Simulation summary

Formula & Space group & System & Theory & Result \\
\hline
Sr2CaO3 & P-3m1 & +2.4% biaxial strain in the (0001) plane & PBE & lowest zone-centre optic mode frequency (negative when imaginary) 89.89 cm^-1; ε_∞ (isotropic average) 3.813; long-wavelength refractive index n_∞ averaged over polarisation directions 1.953; linear birefringence (e-ray index minus o-ray index) -0.016 \\
alpha-cristobalite SiO2 & - & - & PBE+D3(BJ)-ATM & lowest zone-centre optic mode frequency (negative when imaginary) 57.36 cm^-1 \\
TaMoCuAl5 & P4/mmm, tetragonal & - & PBEsol & lowest zone-centre optic mode frequency (negative when imaginary) 73.93 cm^-1 \\
L12 NiPt3 & - & - & r2SCAN & lowest zone-centre optic mode frequency (negative when imaginary) 116.5 cm^-1 \\